Simulation summary

We ran HISS on an iridium substitutional (IrC) in C (Fd$\bar{3}$m) (net spin moment: 1 μB for charge 0, 0 μB for charge -1) (remark: this method missed its lab check) and found that its trap level E$_t$ − E$_v$ (0/-) is 4.74 eV and its trap depth E$_c$ − E$_t$ (0/-) is 1.28 eV.
We ran r2SCAN on interstitial Ni in amorphous Nb$_2$O$_5$ (ground-state site in each structural model, averaged over models) (remark: not checked against measurements; a learned potential made the glass) and found that its trap level E$_t$ − E$_v$ (3+/2+) is 1.05 eV.